{"compound": "Ga2S2Te", "space_group": "I41md", "system": "W substituting for Ga, 1 in 16", "method": "PBEsol", "remark": "doubtful: a missing or small moment may come from starting with too little spin, or none", "cell spin magnetic moment [μ_B]": 1, "maximum local spin moment [μ_B]": 0.477}
{"compound": "NiVO4", "space_group": "Imma", "system": "Ti substituting for V, 1 in 6", "method": "r2SCAN", "remark": "doubtful: the moment doesn't fit the electron count, so bands are partly filled on this k-mesh", "cell spin magnetic moment [μ_B]": 5.314, "maximum local spin moment [μ_B]": 0.829}
{"compound": "W2Mo2S5Te3", "space_group": "P3m1", "system": "neutral tellurium vacancy (site 1 of 3), 48-atom simulation cell", "method": "r2SCAN+rVV10", "cell spin magnetic moment [μ_B]": 0.077, "maximum local spin moment [μ_B]": 0.020}
{"compound": "ringwoodite (magnesium orthosilicate)", "system": "rhodium substituting for magnesium, sublattice concentration 1/8", "method": "PBEsol+SOC", "cell spin magnetic moment [μ_B]": 0.997, "maximum local spin moment [μ_B]": 0.740, "maximum on-site orbital magnetic moment (absolute value) [μ_B]": 0.050}
{"compound": "SiC2N4", "space_group": "Pn-3m", "system": "rhodium substituting for silicon, sublattice concentration 1/8", "method": "r2SCAN+D3(BJ)-ATM", "cell spin magnetic moment [μ_B]": 1, "maximum local spin moment [μ_B]": 0.673}
{"compound": "MgTe", "space_group": "R3m", "system": "As substituting for Te (site 1 of 3), 1 in 21", "method": "r2SCAN", "cell spin magnetic moment [μ_B]": 1, "maximum local spin moment [μ_B]": 0.397}
{"compound": "calcium titanate-type magnesium aluminate", "system": "niobium substituting for magnesium, sublattice concentration 1/10", "method": "r2SCAN", "cell spin magnetic moment [μ_B]": 1, "maximum local spin moment [μ_B]": 0.598}
{"compound": "Zn2Cl3Br", "space_group": "Pmm2", "system": "Sb substituting for Zn (next to 2 Br and 2 Cl), 1 in 8", "method": "r2SCAN+D3(BJ)-ATM", "cell spin magnetic moment [μ_B]": 1, "maximum local spin moment [μ_B]": 0.406}
{"compound": "TaFe4In", "space_group": "F-43m", "system": "neutral nitrogen interstitial, 24-atom simulation cell", "method": "HSE06", "cell spin magnetic moment [μ_B]": 36.03, "maximum local spin moment [μ_B]": 2.791}
{"compound": "platinum pernitride (PtN2)", "space_group": "Pa-3", "system": "tungsten substituting for platinum, sublattice concentration 1/8", "method": "vdW-DF-cx+U", "cell spin magnetic moment [μ_B]": 2, "maximum local spin moment [μ_B]": 1.422}
{"compound": "SrBi2S4", "space_group": "R-3m", "system": "tin substituting for bismuth, sublattice concentration 1/8", "method": "r2SCAN+D3(BJ)", "cell spin magnetic moment [μ_B]": 1, "maximum local spin moment [μ_B]": 0.229}
{"compound": "monocalcium aluminate (CaAl2O4)", "space_group": "P21/m", "system": "phosphorus substituting for oxygen (site 2 of 4), P doping level: 3.12%", "method": "GAM", "cell spin magnetic moment [μ_B]": 1, "maximum local spin moment [μ_B]": 0.328}
{"compound": "Mn2CoAl", "space_group": "F-43m", "system": "rhenium substituting for cobalt, sublattice concentration 1/8", "method": "TASK", "remark": "doubtful: the moment doesn't fit the electron count, so bands are partly filled on this k-mesh", "cell spin magnetic moment [μ_B]": 64.2, "maximum local spin moment [μ_B]": 3.810}
{"compound": "Mg2CdZnTe4", "space_group": "I-42m", "system": "neutral zinc vacancy, 32-atom simulation cell", "method": "r2SCAN", "remark": "doubtful", "cell spin magnetic moment [μ_B]": 0.476, "maximum local spin moment [μ_B]": 0.100}
{"compound": "KB2SbO6", "space_group": "R-3", "system": "neutral copper interstitial, 40-atom simulation cell", "method": "r2SCAN", "remark": "doubtful: the moment doesn't fit the electron count, so bands are partly filled on this k-mesh", "cell spin magnetic moment [μ_B]": 0.556, "maximum local spin moment [μ_B]": 0.051}
{"compound": "Cs2IrF2Br4", "space_group": "C2/m", "system": "aluminum substituting for iridium, sublattice concentration 1/4", "method": "vdW-DF-C09", "cell spin magnetic moment [μ_B]": 3.983, "maximum local spin moment [μ_B]": 0.774}
{"compound": "Mg2HfSnO6", "space_group": "R3", "system": "neutral magnesium vacancy (site 2 of 2), 40-atom simulation cell", "method": "r2SCAN+D3(BJ)-ATM", "cell spin magnetic moment [μ_B]": 2, "maximum local spin moment [μ_B]": 0.325}
{"compound": "SrNb2O6", "space_group": "C2/m", "system": "Cl substituting for O (site 1 of 3), 1 in 18", "method": "r2SCAN", "cell spin magnetic moment [μ_B]": 1}
{"compound": "Cu2CdSnS3Se", "space_group": "Cm", "system": "bismuth substituting for tin, sublattice concentration 1/4", "method": "LDA", "remark": "doubtful", "cell spin magnetic moment [μ_B]": 0.004, "maximum local spin moment [μ_B]": 0.000}
{"compound": "OsO2Cl2", "system": "F substituting for Cl in a sheet, 1 in 8", "method": "PBEsol", "remark": "doubtful", "cell spin magnetic moment [μ_B]": 0.383, "maximum local spin moment [μ_B]": 0.060}
{"compound": "fergusonite yttrium niobate", "system": "zinc substituting for niobium, sublattice concentration 1/4", "method": "BLYP", "cell spin magnetic moment [μ_B]": 3, "maximum local spin moment [μ_B]": 0.745}
{"compound": "Na3NpO4", "space_group": "Fmmm", "system": "F substituting for O (site 2 of 3), 1 in 16", "method": "r2SCAN", "cell spin magnetic moment [μ_B]": 9, "maximum local spin moment [μ_B]": 2.641}
{"compound": "Ba5V5O14", "space_group": "P-3m1", "system": "Nb substituting for V (site 2 of 3), 1 in 5", "method": "HSE06", "cell spin magnetic moment [μ_B]": 5, "maximum local spin moment [μ_B]": 2.258}
{"compound": "TlGeVCl6", "space_group": "P312", "system": "neutral chlorine vacancy, 27-atom simulation cell", "method": "PBEsol", "cell spin magnetic moment [μ_B]": 7, "maximum local spin moment [μ_B]": 2.043}
{"compound": "chalcopyrite magnesium silicon phosphide", "space_group": "I-42d", "system": "hafnium substituting for magnesium, sublattice concentration 1/10", "method": "SOGGA", "remark": "doubtful: the moment doesn't fit the electron count, so bands are partly filled on this k-mesh", "cell spin magnetic moment [μ_B]": 1.335, "maximum local spin moment [μ_B]": 0.500}
{"compound": "plutonium triiodide (PuI3)", "space_group": "Cmcm", "system": "neutral plutonium vacancy, 24-atom simulation cell", "method": "rVV10", "cell spin magnetic moment [μ_B]": 22.21, "maximum local spin moment [μ_B]": 4.838}
{"compound": "NaSrRu2O6", "space_group": "Pmc21", "system": "neutral sodium vacancy, 40-atom simulation cell", "method": "HSE12", "remark": "doubtful", "cell spin magnetic moment [μ_B]": 21}
{"compound": "β′-molybdenum trioxide", "system": "sodium substituting for molybdenum (6-fold site), sublattice concentration 1/8", "method": "TASK", "cell spin magnetic moment [μ_B]": 5.002, "maximum local spin moment [μ_B]": 1.300}
{"compound": "CaAg2GeF8", "space_group": "Cmmm", "system": "neutral F vacancy (3-fold site), 24-atom cell", "method": "MS2", "cell spin magnetic moment [μ_B]": 0.926, "maximum local spin moment [μ_B]": 0.180}
{"compound": "beta-magnesium molybdate", "system": "chromium substituting for magnesium (site 1 of 2), sublattice concentration 1/4", "method": "r2SCAN+rVV10", "cell spin magnetic moment [μ_B]": 4, "maximum local spin moment [μ_B]": 3.056}
{"compound": "GeNO2", "space_group": "Pm", "system": "neutral germanium vacancy (site 1 of 2), 32-atom simulation cell", "method": "rVV10", "cell spin magnetic moment [μ_B]": 4, "maximum local spin moment [μ_B]": 0.874}
{"compound": "Sc2CrSbO8", "space_group": "Cmmm", "system": "Ca substituting for Sc, 1 in 8", "method": "PBEsol", "remark": "doubtful: the moment doesn't fit the electron count, so bands are partly filled on this k-mesh", "cell spin magnetic moment [μ_B]": 3.184, "maximum local spin moment [μ_B]": 0.884}